SeZn, B_Se defect, charge -1, 2 unpaired electrons by r2SCAN → B off-centering distance d_off 0.01 Å